First-principles data

Ca2Pt3InGa4 (space group C222), Zn atom occupying a Ga lattice site (site 1 of 3), 1 of 12 replaced
functional: hybrid DFT (HSE06)
density of states within about 0.4 eV of the Fermi level: 0.370 states/eV per atom

ZrRu3C (space group Pm-3m)
functional: SCAN
density of states within about 0.4 eV of the Fermi level: 0.299 states/eV per atom

HfAuCu4 (space group F-43m)
functional: HISS
density of states within about 0.4 eV of the Fermi level: 0.324 states/eV per atom

NbIr7 (space group Fm-3m), Ag atom occupying an Ir lattice site (next to 12 Ir), 1 of 28 replaced
functional: hybrid DFT (HSE06)
density of states within about 0.4 eV of the Fermi level: 0.501 states/eV per atom